Simulation summary

Compound	Symmetry	Theory	Formation energy from the elements [eV atom⁻¹]
triclinic K4CuSi2O7	P-1, #2	DFT-r2SCAN	-2.27
monoclinic KSn2I6	C2/m, #12	r²SCAN+rVV10	-0.69
orthorhombic Sr3MnBr8	C222, #21	r²SCAN+U+rVV10	-2.05
hexagonal HfAu2Zn3	P6/mmm, #191	DFT-r2SCAN	-0.26
monoclinic PtV2Te6	C2/m, #12	r²SCAN+rVV10	-0.32
Co2GaAl	P4/mmm	DFT-r2SCAN	-0.36
Rb2Co2RhS4	Fmmm	DFT-r2SCAN	-0.83
orthorhombic Y12Pd5In	Immm, #71	DFT-r2SCAN	-0.61
orthorhombic LaY5In6	Immm, #71	DFT-r2SCAN	-0.61
monoclinic TiTa2VC4	P2/m, #10	DFT-r2SCAN	-0.73
monoclinic Sc4Rh2Cu3	C2/m, #12	DFT-r2SCAN	-0.52
RbNiVO4	R-3	r²SCAN+U	-2.10
monoclinic Ce2Os2Si2C	C2/m, #12	DFT-r2SCAN	-0.74
rhombohedral K2SnGeCl6	R3, #146	r²SCAN+rVV10	-1.56
tetragonal SrMgAgAu2	I-4m2, #119	DFT-r2SCAN	-0.56
monoclinic K5BiO5	C2, #5	DFT-r2SCAN	-1.38